Calculated properties

formula	symmetry	experiment	functional	formation energy per atom [eV atom⁻¹]
NiTa3B5	P-62m	-	DFT-r2SCAN	-0.72
Ir6TaEr	P4/mmm	-	DFT-r2SCAN	-0.67
B13CN	P21/m	-	r2SCAN+rVV10	-0.28
Co2SrO4	Pnma	-	DFT-PBEsol	-1.59
theta-CuAl2	I4/mcm	formation enthalpy -9.75 kcal/mol (298 K)	DFT-r2SCAN	-0.16
CsCl-type BeNi	-	-	DFT-r2SCAN	-0.46
Ho2PtAl3	R-3m	-	DFT-r2SCAN	-0.88
Sn3AlNb2Hf3	P63/mcm	-	DFT-r2SCAN	-0.42